bare Rh(111), tetrakis(dimethylamido)hafnium adsorbed on a full inhibitor layer of aniline (bound by aniline → C6H6N* + ½ H2; 3.0 per nm²), less one molecule per cell,, 0.99 nm² cell
functional: r2SCAN+rVV10
remark: not checked against measurements; r2SCAN+rVV10's magnetism here may be an artefact
non-dissociative adsorption energy (negative if bound): -1.44 eV

clean Ru(0001), bis(cyclopentadienyl)dimethylhafnium adsorbed on a full inhibitor layer of acetylacetone (enol) (bound by Hacac → C5H7O2* + ½ H2; 2.5 per nm²), less one molecule per cell,, supercell area of 1.57 nm²
functional: optB88-vdW//r2SCAN+rVV10
remark: not checked against measurements
non-dissociative adsorption energy (negative if bound): -1.12 eV